Relaxed structures from a DFT study of Al(CH3CH(CH2)CH3)(dmap) adsorbed on Al-terminated Ni2Al3(10-11)

They can include metastable forms and reference structures, such as a clean host or a free molecule. Learned potentials proposed many of the starting structures, and made any amorphous part.

A slab (Al97C9H21NNi48O), relaxed in rev-vdW-DF2 with the first 80 atoms held:
177
Lattice="14.4624 0 0 -5.5086 13.3723 0 0 0 27.5" pbc="T T F"
Al 3.022 0.398 6
Al 11.372 2.069 6
Al 5.26 3.741 6
Al -0.852 5.412 6
Al 7.498 7.084 6
Al 1.386 8.755 6
Al 9.737 10.427 6
Al 3.625 12.099 6
Al 5.679 1.039 6.107
Al 8.526 1.554 6.054
Al -0.432 2.711 6.107
Al 2.414 3.226 6.054
Al 7.918 4.382 6.107
Al 10.764 4.897 6.054
Al 1.806 6.054 6.107
Al 4.652 6.569 6.054
Al 10.156 7.725 6.107
Al -1.46 8.24 6.054
Al 4.044 9.397 6.107
Al 6.891 9.912 6.054
Al -2.068 11.068 6.107
Al 0.779 11.583 6.054
Al 6.283 12.74 6.107
Al -5.333 13.255 6.054
Ni 1.365 1.507 7.418
Ni 9.716 3.178 7.418
Ni 3.604 4.85 7.418
Ni -2.508 6.521 7.418
Ni 5.842 8.193 7.418
Ni -0.27 9.864 7.418
Ni 8.081 11.536 7.418
Ni 1.969 13.207 7.418
Ni 10.133 0.478 7.528
Ni 4.022 2.149 7.528
Ni 12.372 3.821 7.528
Ni 6.26 5.492 7.528
Ni 0.148 7.164 7.528
Ni 8.498 8.835 7.528
Ni 2.386 10.507 7.528
Ni -3.725 12.178 7.528
Al 5.819 0.945 8.839
Al -0.292 2.617 8.839
Al 8.058 4.288 8.839
Al 1.946 5.96 8.839
Al 10.296 7.631 8.839
Al 4.184 9.303 8.839
Al -1.928 10.974 8.839
Al 6.423 12.646 8.839
Al 2.973 0.43 8.892
Al 8.477 1.587 8.946
Al 11.324 2.102 8.892
Al 2.365 3.258 8.946
Al 5.212 3.773 8.892
Al 10.716 4.929 8.946
Al -0.9 5.445 8.892
Al 4.604 6.601 8.946
Al 7.45 7.116 8.892
Al -1.508 8.273 8.946
Al 1.338 8.788 8.892
Al 6.843 9.944 8.946
Al 9.689 10.459 8.892
Al 0.73 11.616 8.946
Al 3.577 12.131 8.892
Al -5.381 13.287 8.946
Ni 10.275 0.383 10.257
Ni 4.163 2.054 10.257
Ni 12.514 3.726 10.257
Ni 6.402 5.397 10.257
Ni 0.29 7.069 10.257
Ni 8.64 8.74 10.257
Ni 2.529 10.412 10.257
Ni -3.583 12.083 10.257
Ni 12.932 1.025 10.366
Ni 6.82 2.696 10.366
Ni 0.708 4.368 10.366
Ni 9.058 6.04 10.366
Ni 2.946 7.711 10.366
Ni -3.166 9.383 10.366
Ni 5.185 11.054 10.366
Ni -0.927 12.726 10.366
Al 8.604 1.513 11.644
Al 2.498 3.169 11.648
Al 10.847 4.842 11.644
Al 4.74 6.519 11.645
Al -1.391 8.184 11.65
Al 6.969 9.843 11.647
Al -5.252 13.2 11.65
Al 5.783 0.968 11.728
Al -0.321 2.632 11.717
Al 8.03 4.312 11.722
Al 1.921 5.981 11.719
Al 10.26 7.653 11.729
Al 1.26 8.817 11.705
Al -1.952 10.996 11.728
Al 0.869 11.531 11.694
Al 3.53 12.192 11.714
Al 6.405 12.653 11.702
Al 2.937 0.452 11.779
Al 11.29 2.121 11.789
Al 5.177 3.801 11.777
Al -0.931 5.466 11.79
Al 7.419 7.134 11.777
Al 4.099 9.357 11.797
Al 9.649 10.485 11.779
Ni 13.105 0.904 13.209
Ni 6.998 2.59 13.193
Ni 0.882 4.25 13.19
Ni 9.245 5.918 13.203
Ni 3.146 7.592 13.191
Ni -3.001 9.265 13.193
Ni 5.359 10.914 13.174
Ni -0.749 12.61 13.24
Ni 1.275 1.563 13.276
Ni 9.631 3.229 13.284
Ni 3.525 4.902 13.273
Ni -2.579 6.585 13.283
Ni 5.766 8.235 13.268
Ni -0.336 9.965 13.308
Ni 7.987 11.589 13.281
Ni 1.853 13.257 13.27
Al 1.473 8.817 14.33
Al 3.579 11.989 14.331
Al 8.805 1.326 14.412
Al 2.66 3.063 14.441
Al 11.05 4.714 14.424
Al -1.161 8.087 14.421
Al 6.149 12.787 14.423
Al -5.067 13.068 14.433
Al 3.039 0.405 14.484
Al 5.641 1.093 14.501
Al 11.382 2.049 14.507
Al -0.508 2.767 14.477
Al 5.276 3.725 14.492
Al 7.856 4.426 14.485
Al -0.808 5.428 14.513
Al 1.746 6.117 14.466
Al 4.917 6.387 14.451
Al 7.532 7.081 14.489
Al 10.117 7.752 14.504
Al 7.113 9.752 14.455
Al 9.727 10.391 14.496
Al -2.165 11.109 14.487
Al 4.124 9.321 14.745
Al 0.936 11.504 14.683
O 1.225 11.287 16.561
H 5.835 11.911 16.704
Al 2.991 10.573 16.77
H 0.713 8.402 17.008
H -0.467 10.267 17.189
H -1.042 12.68 17.16
H 2.186 7.513 17.441
H 3.661 12.918 17.464
C 0.256 11.004 17.595
C 1.412 8.19 17.828
C 4.015 11.938 17.845
C 5.549 11.913 17.785
H 11.308 0.703 17.921
H 5.741 9.737 17.908
C -0.481 12.264 18.01
N 2.051 9.437 18.308
H 7.241 10.62 18.275
H 7.274 13.155 18.314
C 6.146 10.642 18.392
H 0.231 13.024 18.366
C 6.175 13.162 18.408
H 0.865 7.698 18.652
C 1.024 10.404 18.776
H -1.202 12.042 18.812
H 3.707 11.926 18.912
H 3.763 8.425 19.011
H 1.552 11.211 19.307
C 2.982 9.09 19.404
H 0.328 9.917 19.485
H 5.925 10.585 19.472
H 5.926 13.224 19.481
H 3.453 9.997 19.797
H 2.441 8.572 20.215

A slab (Al97C9H21NNi48O), relaxed in rev-vdW-DF2 with the first 80 atoms held:
177
Lattice="14.4624 0 0 -5.5086 13.3723 0 0 0 27.5" pbc="T T F"
Al 3.022 0.398 6
Al 11.372 2.069 6
Al 5.26 3.741 6
Al -0.852 5.412 6
Al 7.498 7.084 6
Al 1.386 8.755 6
Al 9.737 10.427 6
Al 3.625 12.099 6
Al 5.679 1.039 6.107
Al 8.526 1.554 6.054
Al -0.432 2.711 6.107
Al 2.414 3.226 6.054
Al 7.918 4.382 6.107
Al 10.764 4.897 6.054
Al 1.806 6.054 6.107
Al 4.652 6.569 6.054
Al 10.156 7.725 6.107
Al -1.46 8.24 6.054
Al 4.044 9.397 6.107
Al 6.891 9.912 6.054
Al -2.068 11.068 6.107
Al 0.779 11.583 6.054
Al 6.283 12.74 6.107
Al -5.333 13.255 6.054
Ni 1.365 1.507 7.418
Ni 9.716 3.178 7.418
Ni 3.604 4.85 7.418
Ni -2.508 6.521 7.418
Ni 5.842 8.193 7.418
Ni -0.27 9.864 7.418
Ni 8.081 11.536 7.418
Ni 1.969 13.207 7.418
Ni 10.133 0.478 7.528
Ni 4.022 2.149 7.528
Ni 12.372 3.821 7.528
Ni 6.26 5.492 7.528
Ni 0.148 7.164 7.528
Ni 8.498 8.835 7.528
Ni 2.386 10.507 7.528
Ni -3.725 12.178 7.528
Al 5.819 0.945 8.839
Al -0.292 2.617 8.839
Al 8.058 4.288 8.839
Al 1.946 5.96 8.839
Al 10.296 7.631 8.839
Al 4.184 9.303 8.839
Al -1.928 10.974 8.839
Al 6.423 12.646 8.839
Al 2.973 0.43 8.892
Al 8.477 1.587 8.946
Al 11.324 2.102 8.892
Al 2.365 3.258 8.946
Al 5.212 3.773 8.892
Al 10.716 4.929 8.946
Al -0.9 5.445 8.892
Al 4.604 6.601 8.946
Al 7.45 7.116 8.892
Al -1.508 8.273 8.946
Al 1.338 8.788 8.892
Al 6.843 9.944 8.946
Al 9.689 10.459 8.892
Al 0.73 11.616 8.946
Al 3.577 12.131 8.892
Al -5.381 13.287 8.946
Ni 10.275 0.383 10.257
Ni 4.163 2.054 10.257
Ni 12.514 3.726 10.257
Ni 6.402 5.397 10.257
Ni 0.29 7.069 10.257
Ni 8.64 8.74 10.257
Ni 2.529 10.412 10.257
Ni -3.583 12.083 10.257
Ni 12.932 1.025 10.366
Ni 6.82 2.696 10.366
Ni 0.708 4.368 10.366
Ni 9.058 6.04 10.366
Ni 2.946 7.711 10.366
Ni -3.166 9.383 10.366
Ni 5.185 11.054 10.366
Ni -0.927 12.726 10.366
Al 10.843 4.854 11.642
Al 4.738 6.516 11.649
Al -1.376 8.183 11.644
Al 6.968 9.875 11.634
Al 0.851 11.52 11.638
Al 5.791 0.964 11.706
Al 8.605 1.5 11.651
Al 11.284 2.148 11.741
Al -0.32 2.627 11.726
Al 2.486 3.167 11.65
Al 8.022 4.314 11.725
Al 1.919 5.976 11.722
Al 10.271 7.65 11.716
Al 4.15 9.331 11.735
Al -1.976 11.004 11.741
Al -5.241 13.188 11.693
Al 2.929 0.468 11.751
Al 5.172 3.795 11.78
Al -0.937 5.465 11.786
Al 7.42 7.148 11.783
Al 1.306 8.806 11.777
Al 9.641 10.479 11.755
Al 3.519 12.151 11.758
Al 6.366 12.688 11.784
Ni 13.104 0.894 13.21
Ni 6.989 2.575 13.211
Ni 0.884 4.251 13.207
Ni 9.236 5.928 13.208
Ni 3.127 7.592 13.2
Ni -2.975 9.264 13.183
Ni 5.361 10.938 13.212
Ni -0.754 12.6 13.177
Ni 1.258 1.532 13.309
Ni 9.621 3.238 13.251
Ni 3.516 4.895 13.288
Ni -2.598 6.58 13.286
Ni 5.767 8.249 13.278
Ni -0.336 9.907 13.272
Ni 8.032 11.628 13.28
Ni 1.859 13.267 13.251
Al 2.975 0.288 14.419
Al 8.775 1.369 14.434
Al 11.354 2.006 14.412
Al 2.694 2.999 14.418
Al 11.039 4.693 14.417
Al 4.906 6.399 14.439
Al -1.195 8.063 14.437
Al 7.226 9.728 14.368
Al 9.83 10.517 14.423
Al 1.039 11.417 14.429
Al 5.561 1.085 14.459
Al -0.529 2.767 14.469
Al 5.284 3.738 14.495
Al 7.876 4.41 14.497
Al -0.837 5.404 14.504
Al 1.742 6.099 14.485
Al 7.511 7.058 14.504
Al 10.065 7.82 14.468
Al 1.424 8.75 14.491
Al 4.001 9.44 14.508
Al -2.047 11.058 14.544
Al 3.631 12.103 14.454
Al 6.264 12.668 14.673
Al -5.215 13.188 14.719
O 8.922 13.349 16.6
H 10.563 2.38 16.884
Al 12.582 0.011 16.987
H 8.432 10.625 17.005
H 2.559 0.708 17.197
H -4.181 11.943 17.27
H 6.778 10.226 17.534
H 12.917 2.403 17.739
C -4.678 12.854 17.655
H 9.747 0.292 17.937
C 7.756 10.599 17.87
C 1.879 0.511 18.039
C 10.773 2.224 17.965
C 12.189 1.641 18.084
H 11.376 4.303 18.219
H 1.397 1.458 18.327
H 8.695 1.661 18.361
N 7.59 11.957 18.437
C 9.711 1.252 18.482
H 9.638 4.019 18.502
C 10.646 3.593 18.637
H 8.169 9.912 18.631
H 2.485 0.145 18.883
C 8.902 12.512 18.865
H 12.42 1.496 19.16
H 5.675 11.534 19.215
H 14.201 0.056 19.439
H 9.425 11.799 19.53
H 9.861 1.043 19.556
C 6.649 11.891 19.576
H 10.838 3.513 19.721
H 6.522 12.888 20.013
H 7.023 11.195 20.346

A slab (Al97C9H21NNi48O), relaxed in rev-vdW-DF2 with the first 80 atoms held:
177
Lattice="14.4624 0 0 -5.5086 13.3723 0 0 0 27.5" pbc="T T F"
Al 3.022 0.398 6
Al 11.372 2.069 6
Al 5.26 3.741 6
Al -0.852 5.412 6
Al 7.498 7.084 6
Al 1.386 8.755 6
Al 9.737 10.427 6
Al 3.625 12.099 6
Al 5.679 1.039 6.107
Al 8.526 1.554 6.054
Al -0.432 2.711 6.107
Al 2.414 3.226 6.054
Al 7.918 4.382 6.107
Al 10.764 4.897 6.054
Al 1.806 6.054 6.107
Al 4.652 6.569 6.054
Al 10.156 7.725 6.107
Al -1.46 8.24 6.054
Al 4.044 9.397 6.107
Al 6.891 9.912 6.054
Al -2.068 11.068 6.107
Al 0.779 11.583 6.054
Al 6.283 12.74 6.107
Al -5.333 13.255 6.054
Ni 1.365 1.507 7.418
Ni 9.716 3.178 7.418
Ni 3.604 4.85 7.418
Ni -2.508 6.521 7.418
Ni 5.842 8.193 7.418
Ni -0.27 9.864 7.418
Ni 8.081 11.536 7.418
Ni 1.969 13.207 7.418
Ni 10.133 0.478 7.528
Ni 4.022 2.149 7.528
Ni 12.372 3.821 7.528
Ni 6.26 5.492 7.528
Ni 0.148 7.164 7.528
Ni 8.498 8.835 7.528
Ni 2.386 10.507 7.528
Ni -3.725 12.178 7.528
Al 5.819 0.945 8.839
Al -0.292 2.617 8.839
Al 8.058 4.288 8.839
Al 1.946 5.96 8.839
Al 10.296 7.631 8.839
Al 4.184 9.303 8.839
Al -1.928 10.974 8.839
Al 6.423 12.646 8.839
Al 2.973 0.43 8.892
Al 8.477 1.587 8.946
Al 11.324 2.102 8.892
Al 2.365 3.258 8.946
Al 5.212 3.773 8.892
Al 10.716 4.929 8.946
Al -0.9 5.445 8.892
Al 4.604 6.601 8.946
Al 7.45 7.116 8.892
Al -1.508 8.273 8.946
Al 1.338 8.788 8.892
Al 6.843 9.944 8.946
Al 9.689 10.459 8.892
Al 0.73 11.616 8.946
Al 3.577 12.131 8.892
Al -5.381 13.287 8.946
Ni 10.275 0.383 10.257
Ni 4.163 2.054 10.257
Ni 12.514 3.726 10.257
Ni 6.402 5.397 10.257
Ni 0.29 7.069 10.257
Ni 8.64 8.74 10.257
Ni 2.529 10.412 10.257
Ni -3.583 12.083 10.257
Ni 12.932 1.025 10.366
Ni 6.82 2.696 10.366
Ni 0.708 4.368 10.366
Ni 9.058 6.04 10.366
Ni 2.946 7.711 10.366
Ni -3.166 9.383 10.366
Ni 5.185 11.054 10.366
Ni -0.927 12.726 10.366
Al 8.604 1.504 11.629
Al 2.49 3.167 11.64
Al 10.838 4.835 11.639
Al 4.741 6.526 11.637
Al -1.368 8.187 11.642
Al 6.971 9.847 11.649
Al -5.251 13.199 11.643
Al 5.788 0.973 11.73
Al -0.32 2.632 11.719
Al 8.015 4.314 11.749
Al 1.915 5.981 11.711
Al 10.283 7.636 11.699
Al 4.159 9.32 11.723
Al -1.948 10.995 11.713
Al 0.863 11.53 11.65
Al 6.402 12.662 11.714
Al 2.938 0.454 11.781
Al 11.295 2.118 11.78
Al 5.16 3.794 11.754
Al -0.937 5.465 11.773
Al 7.425 7.135 11.829
Al 1.304 8.815 11.778
Al 9.654 10.481 11.787
Al 3.541 12.156 11.774
Ni 13.12 0.9 13.206
Ni 7.026 2.578 13.23
Ni 0.881 4.251 13.189
Ni 3.51 4.91 13.237
Ni 9.221 5.904 13.233
Ni 3.121 7.592 13.191
Ni -2.98 9.27 13.179
Ni 5.351 10.943 13.179
Ni -0.755 12.619 13.205
Ni 1.289 1.565 13.283
Ni 9.656 3.218 13.258
Ni -2.572 6.581 13.252
Ni 5.772 8.243 13.272
Ni -0.353 9.927 13.28
Ni 7.997 11.594 13.275
Ni 1.881 13.247 13.265
Al 8.846 1.321 14.368
Al 2.689 3.07 14.427
Al 5.299 3.766 14.435
Al 11.064 4.713 14.392
Al 4.925 6.384 14.412
Al 10.12 7.762 14.43
Al -1.191 8.069 14.434
Al -5.04 13.057 14.422
Al 3.059 0.413 14.5
Al 5.637 1.096 14.501
Al 11.413 2.054 14.502
Al -0.488 2.761 14.479
Al -0.816 5.416 14.492
Al 1.755 6.093 14.476
Al 1.422 8.756 14.489
Al 4.029 9.403 14.502
Al 7.104 9.77 14.454
Al 9.731 10.38 14.507
Al -2.161 11.125 14.472
Al 1.014 11.421 14.452
Al 3.62 12.038 14.488
Al 6.201 12.78 14.477
Al 7.993 4.314 14.624
Al 7.532 7.123 14.64
O 7.981 4.343 16.524
H 4.22 6.776 16.638
H 10.26 5.928 16.922
Al 7.169 5.999 16.916
H 8.516 1.67 16.991
H 9.869 3.729 17.121
C 8.837 3.75 17.525
H 9.942 7.574 17.519
C 4.391 6.736 17.745
H 5.707 8.48 17.67
H 5.158 4.708 17.753
C 10.011 6.518 17.816
C 8.395 2.337 17.86
H 3.993 8.879 17.938
H 2.751 5.32 18
C 5.515 5.725 18.013
H 2.252 7.028 18.108
H 7.337 2.326 18.161
C 4.783 8.149 18.176
N 8.71 6.083 18.374
C 3.054 6.316 18.36
H 10.812 6.392 18.565
H 9.01 1.923 18.675
C 8.762 4.65 18.765
H 5.701 5.696 19.105
H 8.275 7.977 19.193
H 7.834 4.431 19.317
H 4.959 8.184 19.265
H 9.62 4.459 19.436
H 3.138 6.267 19.459
C 8.381 6.938 19.535
H 7.436 6.612 19.982
H 9.183 6.889 20.292

A slab (Al97C9H21NNi48O), relaxed in rev-vdW-DF2 with the first 80 atoms held:
177
Lattice="14.4624 0 0 -5.5086 13.3723 0 0 0 27.5" pbc="T T F"
Al 3.022 0.398 6
Al 11.372 2.069 6
Al 5.26 3.741 6
Al -0.852 5.412 6
Al 7.498 7.084 6
Al 1.386 8.755 6
Al 9.737 10.427 6
Al 3.625 12.099 6
Al 5.679 1.039 6.107
Al 8.526 1.554 6.054
Al -0.432 2.711 6.107
Al 2.414 3.226 6.054
Al 7.918 4.382 6.107
Al 10.764 4.897 6.054
Al 1.806 6.054 6.107
Al 4.652 6.569 6.054
Al 10.156 7.725 6.107
Al -1.46 8.24 6.054
Al 4.044 9.397 6.107
Al 6.891 9.912 6.054
Al -2.068 11.068 6.107
Al 0.779 11.583 6.054
Al 6.283 12.74 6.107
Al -5.333 13.255 6.054
Ni 1.365 1.507 7.418
Ni 9.716 3.178 7.418
Ni 3.604 4.85 7.418
Ni -2.508 6.521 7.418
Ni 5.842 8.193 7.418
Ni -0.27 9.864 7.418
Ni 8.081 11.536 7.418
Ni 1.969 13.207 7.418
Ni 10.133 0.478 7.528
Ni 4.022 2.149 7.528
Ni 12.372 3.821 7.528
Ni 6.26 5.492 7.528
Ni 0.148 7.164 7.528
Ni 8.498 8.835 7.528
Ni 2.386 10.507 7.528
Ni -3.725 12.178 7.528
Al 5.819 0.945 8.839
Al -0.292 2.617 8.839
Al 8.058 4.288 8.839
Al 1.946 5.96 8.839
Al 10.296 7.631 8.839
Al 4.184 9.303 8.839
Al -1.928 10.974 8.839
Al 6.423 12.646 8.839
Al 2.973 0.43 8.892
Al 8.477 1.587 8.946
Al 11.324 2.102 8.892
Al 2.365 3.258 8.946
Al 5.212 3.773 8.892
Al 10.716 4.929 8.946
Al -0.9 5.445 8.892
Al 4.604 6.601 8.946
Al 7.45 7.116 8.892
Al -1.508 8.273 8.946
Al 1.338 8.788 8.892
Al 6.843 9.944 8.946
Al 9.689 10.459 8.892
Al 0.73 11.616 8.946
Al 3.577 12.131 8.892
Al -5.381 13.287 8.946
Ni 10.275 0.383 10.257
Ni 4.163 2.054 10.257
Ni 12.514 3.726 10.257
Ni 6.402 5.397 10.257
Ni 0.29 7.069 10.257
Ni 8.64 8.74 10.257
Ni 2.529 10.412 10.257
Ni -3.583 12.083 10.257
Ni 12.932 1.025 10.366
Ni 6.82 2.696 10.366
Ni 0.708 4.368 10.366
Ni 9.058 6.04 10.366
Ni 2.946 7.711 10.366
Ni -3.166 9.383 10.366
Ni 5.185 11.054 10.366
Ni -0.927 12.726 10.366
Al 8.61 1.496 11.647
Al 2.5 3.189 11.644
Al 10.836 4.837 11.636
Al 0.857 11.54 11.639
Al -5.247 13.205 11.65
Al 5.79 0.964 11.72
Al -0.319 2.64 11.724
Al 8.017 4.315 11.734
Al 4.744 6.503 11.688
Al 10.268 7.65 11.709
Al -1.376 8.185 11.657
Al 4.164 9.308 11.714
Al 6.968 9.853 11.651
Al -1.96 10.999 11.72
Al 6.393 12.667 11.726
Al 2.939 0.461 11.777
Al 11.291 2.124 11.779
Al 5.169 3.794 11.759
Al -0.958 5.464 11.756
Al 1.887 6.001 11.784
Al 7.41 7.15 11.765
Al 1.302 8.835 11.751
Al 9.65 10.484 11.777
Al 3.539 12.15 11.783
Ni 13.111 0.907 13.203
Ni 7.002 2.578 13.18
Ni 0.883 4.258 13.2
Ni 9.239 5.916 13.183
Ni 3.109 7.579 13.199
Ni -2.999 9.268 13.203
Ni 5.36 10.942 13.195
Ni -0.744 12.607 13.211
Ni 1.29 1.569 13.281
Ni 9.639 3.229 13.281
Ni 3.558 4.938 13.279
Ni -2.608 6.584 13.254
Ni 5.742 8.229 13.308
Ni -0.366 9.924 13.255
Ni 8 11.588 13.284
Ni 1.884 13.263 13.283
Al 8.766 1.395 14.446
Al 2.704 3.073 14.412
Al 5.319 3.789 14.439
Al 11.049 4.719 14.418
Al -0.827 5.441 14.448
Al 7.483 7.014 14.449
Al 1.356 8.674 14.425
Al 3.919 9.47 14.432
Al 7.157 9.711 14.426
Al 1.079 11.363 14.408
Al -5.064 13.086 14.437
Al 3.047 0.397 14.489
Al 5.61 1.111 14.48
Al 11.389 2.045 14.493
Al -0.502 2.773 14.477
Al 7.892 4.402 14.521
Al 10.061 7.767 14.468
Al -1.238 8.08 14.462
Al 9.755 10.419 14.492
Al -2.127 11.112 14.486
Al 3.66 12.114 14.5
Al 6.238 12.772 14.5
Al 1.795 6.001 14.695
Al 4.801 6.497 14.663
O 4.503 6.556 16.53
H 1.813 2.93 16.748
H 5.606 8.266 16.909
Al 2.879 5.744 17.006
H 1.257 8.328 17.27
H 3.426 8.906 17.282
C 5.031 7.508 17.477
H 4.077 3.6 17.644
C 1.986 3.056 17.846
H 3.217 1.26 17.935
H 6.858 6.451 17.876
C 3.142 4.051 18.034
H 0.4 4.559 17.96
C 3.82 8.239 18.069
H 1.483 0.955 18.212
H -0.16 2.903 18.267
C 1.401 7.997 18.308
C 2.305 1.666 18.398
C 0.679 3.598 18.428
C 5.98 6.803 18.436
N 2.71 7.303 18.435
H 0.594 7.298 18.566
H 5.515 5.922 18.901
H 4.098 8.863 18.937
H 1.361 8.868 18.985
H 3.314 4.192 19.118
H 6.322 7.49 19.225
H 2.472 1.716 19.488
H 0.781 3.759 19.516
C 2.846 6.837 19.838
H 3.81 6.342 19.987
H 2.045 6.121 20.061
H 2.768 7.697 20.525
